DFT results

- BaSrRu2O6 in Imm2, +3% uniaxial strain along [010], other dimensions held: SevenNet-0 (machine-learned potential) strain-induced change in total energy 6.808 meV/atom, σ$_{uniaxial}$ (tensile > 0) 5.347 GPa
- thiospinel V$_2$CuS$_4$, (110) biaxial strain, ε$_∥$ = -3%, ε$_⊥$ = 0: MACE-MPA-0 (machine-learned potential) strain-induced change in total energy 20.94 meV/atom, average in-plane stress (tensile positive) -7.035 GPa